First-principles data

Crystal  Space group  System  Method  Remark  Result
InAl3N4  Cm  +0.5% [001] uniaxial strain  GGA-PBEsol  doubtful  harmonic mean of the directional hole effective masses 0.780 mₑ
MgSnN2  P-4m2  -  GGA-PBE  doubtful  harmonic mean of the directional hole effective masses 0.320 mₑ
MgZnTi2O6  R3  biaxial ε∥ = +0.5%, (0001) plane  WC  doubtful  harmonic mean of the directional hole effective masses 2.078 mₑ
SrPbTi2O6  P4/mmm  -  RPBE  doubtful  harmonic mean of the directional hole effective masses 1.520 mₑ
Ba2ZrGeO6  Amm2  using the Pb2ZrGeO6 cell parameters  GGA-PBEsol  -  harmonic mean of the directional hole effective masses 1.825 mₑ; VRH shear modulus G 76.94 GPa; Young's modulus E in the Hill approximation 193.1 GPa; ν_VRH 0.255; longitudinal sound speed in the polycrystalline material 5.961 km s⁻¹
NaAuC2N2  R-3  at 7.5 GPa  r2SCAN meta-GGA  doubtful  harmonic mean of the directional hole effective masses 0.131 mₑ
In2AlP3  I-4m2  -  PW91  -  harmonic mean of the directional hole effective masses 0.199 mₑ
Tl6TeO6  R-3  -  mBJ  -  harmonic mean of the directional hole effective masses 1.064 mₑ
BaSr2Sn3O9  P4/mmm  +1.6% biaxial strain in the (001) plane, other dimensions held  GGA-PBEsol  doubtful  harmonic mean of the directional hole effective masses 1.085 mₑ
GeF4  -  2D sheet  DFT-LDA  doubtful  harmonic mean of the directional hole effective masses 5.894 mₑ
MgGeN2  P21/c  biaxial ε∥ = -1%, (010) plane  RPBE  -  harmonic mean of the directional hole effective masses 0.875 mₑ; total energy per atom referenced to zero strain 1.608 meV atom⁻¹; mean biaxial stress (tension positive) -1.868 GPa
Cd3HgZn2Te6  P3m1  at 3 GPa  BLYP  -  harmonic mean of the directional hole effective masses 0.175 mₑ
LiLaV2O7  I-4m2  +2% [110] uniaxial strain  PBEsol+U  -  harmonic mean of the directional hole effective masses 1.395 mₑ; total energy per atom referenced to zero strain 2.891 meV atom⁻¹; stress along the uniaxial loading direction (positive for tension) 4.025 GPa
InGa5N6  Cm  biaxial ε∥ = -1%, (001) plane  GGA-PBEsol  -  harmonic mean of the directional hole effective masses 0.404 mₑ; total energy per atom referenced to zero strain 2.500 meV atom⁻¹; mean biaxial stress (tension positive) -3.216 GPa
Al3AsSb2  I-4m2  -  DFT-LDA  -  harmonic mean of the directional hole effective masses 0.170 mₑ
InB2N3  Cmcm  -  DFT-LDA  doubtful  harmonic mean of the directional hole effective masses 0.995 mₑ